Computed values

With PBEsol, we obtain for a neutral iridium antisite on the lanthanum site (IrLa) in IrLaSi3 (I4mm, No. 107) (relative to the pure elements, supercell of 25 atoms) a formation energy of 4.42 eV. Calculations on As3B12BiP6Sb2 (Pm, No. 6) with PBEsol yield a volume of 13.6 Å³/atom. With PBEsol, we obtain for a neutral Ar interstitial in Sc3AlN4 (P-43m) (32-atom cell) a computed widest gap near the Fermi level of 1.360 eV and a computed gap between filled and empty levels of 1.360 eV. With AM05, we obtain for a neutral Si vacancy in fluorite-type CoSi2 (Fm-3m) (24-atom cell) a density of states within about 0.4 eV of the Fermi level of 0.438 states/eV per atom. With HSE06, we obtain for CdHgS3Zn (P3m1, No. 156) (biaxially strained by +2% in the ordered crystal's own (0001) plane) a computed widest gap near the Fermi level of 1.453 eV and a computed gap between filled and empty levels of 1.453 eV. Calculations on a slab cut parallel to the (100) plane of AsGa2InP2 (film thickness ~8 Å, plane indexed on the ordered lattice) with PBE yield an electron affinity of 3.87 eV. With r2SCAN, we obtain for a (001) slab of ordered Ge0.5Si0.5O2 (P21/c, No. 14) (9.4-Å-thick slab) an ionization potential of 7.56 eV. With PET-OMAD-S (machine-learned potential), we obtain for ordered Cd0.3Hg0.5Zn0.2Te (P1, No. 1) a formation energy of -0.26 eV/atom. Calculations on InN2Y (P4/mmm, No. 123) with PW91 (remark: doubtful) yield a density of states within about 0.2 eV of the Fermi level of 0.021 states/eV per atom. With PBE+D3(BJ), we obtain for arsenic on the selenium site (AsSe) (site 1 of 6) in ordered W0.75Mo0.25Se1.5Te0.5 (P3m1, No. 156) (1/18 substitution) a lattice constant a of 3.335 Å, a lattice constant c of 25.88 Å, a mean distance from the doped site to its 3 nearest neighbours of 2.536 Å and a change in volume per atom of -0.422 %. With PBE, we obtain for a (110) slab of Mo2TaW (Fm-3m, No. 225) (9.0-Å-thick slab) (remark: doubtful) a density of states within about 0.2 eV of the Fermi level of 0.701 states/eV per atom. Calculations on ordered Hf0.5Ti0.5NBr0.25Cl0.75 (Pm, No. 6) with PBE+D3(BJ) (remark: doubtful) yield an electron effective mass of 0.52 m_e. With PBE, we obtain for a (110) slab of ordered Cd0.5Zn0.5Te (I-42d, No. 122) (8.9-Å-thick slab) a computed smallest direct gap of 1.654 eV. Calculations on a (11-20) film of KYF4 (about 8 Å thick (on the ordered crystal's own axes), with Cs for the outermost K) with r2SCAN yield an ionization potential of 7.75 eV. Calculations on Ge3SiSn2 (Cm, No. 8) with PET-MAD-S 1.6 (machine-learned potential) yield a bulk modulus of 56 GPa. Calculations on a neutral interstitial hydrogen atom (H_i) in MoS4Ta (P-6m2, No. 187) (relative to the pure elements, supercell of 24 atoms) with PET-MAD-S 1.6 (machine-learned potential) (remark: doubtful: it includes the strain energy of another functional's geometry) yield a formation energy of 0.33 eV. Calculations on a neutral molybdenum antisite on the tungsten site (MoW) (site 1 of 3) in ordered W0.75Mo0.25S2 (Pmm2, No. 25) (relative to the pure elements, supercell of 24 atoms) with rev-vdW-DF2 (remark: doubtful: it includes the strain energy of another functional's geometry) yield a formation energy of -0.24 eV. With r2SCAN+SOC, we obtain for a (110) slab of BiHfPd (I4mm, No. 107) (11.9-Å-thick slab) (remark: doubtful: it includes the strain energy of another functional's geometry) a surface energy of 1.01 J/m2. With PBEsol, we obtain for Ta3WMo2 (Amm2) a density of states within about 0.2 eV of the Fermi level of 0.660 states/eV per atom. With MACE-MPA-0 (machine-learned potential), we obtain for the (11-20) surface of Sr2Ag2AsPb (P-6m2) (9.4 Å film) a surface energy of 0.59 J/m2. Calculations on A15 IrTi3 (Pm-3n, No. 223) with revTPSS yield a density of states within about 0.4 eV of the Fermi level of 1.293 states/eV per atom. Calculations on titanium on the niobium site (TiNb) in C3Nb2Ta (P-3m1, No. 164) (1/8 substitution) with optB88-vdW yield a density of states within about 0.4 eV of the Fermi level of 0.356 states/eV per atom. Calculations on ordered Mg0.75Zn0.25Se (P-43m, No. 215) with HSE06@PBE yield a computed band gap of 3.13 eV. Calculations on a neutral silicon antisite on the germanium site (SiGe) (site 1 of 3) in ordered WGe0.75Si1.25 (Cm, No. 8) (36-atom supercell) with PBEsol yield a mean outward shift of the defect site's first shell of neighbours of -0.024 Å and a largest shift of a host atom of 0.029 Å. Calculations on CNZr2 (R-3m, No. 166) with PBE yield a density of states within about 0.2 eV of the Fermi level of 0.254 states/eV per atom and a mean Fermi velocity of 8.089 10⁵ m/s. With LDA, we obtain for ordered HfMo0.5W0.5O5 (Cm, No. 8) a highest zone-centre vibration of the computed cell of 1006 cm⁻¹ and an energy of mixing from HfWO5 and HfMoO5 in the Pm structure of 0.806 meV/atom. With PBE, we obtain for a (001) film of RhCo (about 8 Å thick ({10-11} on the underlying hexagonal axes), with Ni for the outermost Co) a computed band gap of 0.00 eV. With PET-OMAD-S (machine-learned potential), we obtain for Ti2W3 (C2/m) a bulk modulus of 204 GPa. Calculations on CaGa2Sb2 (R-3m, No. 166) with PBE yield a density of states within about 0.2 eV of the Fermi level of 0.072 states/eV per atom. Calculations on FeNi6 (C2/m, No. 12) with PBE yield a volume of 11.0 Å³/atom. With r2SCAN+D3(BJ)-ATM, we obtain for ordered Mg3Ga0.5Al1.5O6 (Cm, No. 8) (remark: doubtful: it includes the strain energy of another functional's geometry) a formation energy of -2.87 eV/atom. With PBEsol, we obtain for indium on the tin site (InSn) (site 2 of 5) in NaSn2 (C2/m, No. 12) (1/16 substitution) a substitution energy of 0.18 eV.